With PBEsol, we obtain for CrAl4C4(001) (No. 11) a work function φ of 4.0 eV.

Calculations on VCrCo2Si2(101) (No. 11) with r2SCAN yield a work function φ of 4.4 eV.

Calculations on the (011) surface of Hf2Ta2HgSi (F222) with r2SCAN yield a work function φ of 4.0 eV.

Calculations on the (103) surface of CaNi2Si2 (I4/mmm) (no spin) with r2SCAN yield a work function φ of 3.8 eV.

With r2SCAN, we obtain for Nb4BeSi(211) (No. 124) a work function φ of 4.2 eV.

Calculations on CoIr(111) (No. 141) with r2SCAN yield a work function φ of 5.0 eV.

Calculations on LiSi2B(101) (No. 137) with PBEsol yield a work function φ of 3.8 eV.

Calculations on Ti2NbSn(001) (No. 131) with r2SCAN yield a work function φ of 3.8 eV.

With r2SCAN, we obtain for VPd2(101) (No. 71) a work function φ of 4.6 eV.

Calculations on BaTaO3(111) (No. 221) with PBEsol yield a work function φ of 2.7 eV.

Calculations on Ti2Mn2FeAl(101) (No. 63) with r2SCAN yield a work function φ of 4.2 eV.

With r2SCAN, we obtain for the (110) surface of MnCoAs (F-43m) a work function φ of 4.5 eV.

With r2SCAN, we obtain for NaIn3(101) (No. 12) a work function φ of 3.8 eV.

Calculations on the (110) surface of Ni2Pd16B3 (C2/m) with r2SCAN yield a work function φ of 4.4 eV.

With r2SCAN, we obtain for Co2MnSi(110) (No. 44) a work function φ of 4.5 eV.

With r2SCAN, we obtain for Hf2SnO2(112) (No. 139) a work function φ of 3.6 eV.

With r2SCAN, we obtain for the (0001) surface of Y2HfH7 (P-3m1) a work function φ of 2.9 eV.

With r2SCAN, we obtain for B2 CoAl(210) (No. 221) a work function φ of 4.3 eV.

With r2SCAN+rVV10, we obtain for MoCr2Mn2(110) (No. 139) a work function φ of 4.7 eV.

With r2SCAN, we obtain for the (101) surface of TaMnAl (Cmcm) a work function φ of 4.2 eV.

With r2SCAN, we obtain for Y2RhSb(102) (No. 62) a work function φ of 3.2 eV.

Calculations on the (10-10) surface of ScRe2Os2B3C2 (P63/mmc) with r2SCAN yield a work function φ of 4.4 eV.

With r2SCAN, we obtain for V2CrAl(210) (No. 216) a work function φ of 4.1 eV.

Calculations on the (010) surface of FeNi2Ge3 (Pnma) with r2SCAN yield a work function φ of 4.7 eV.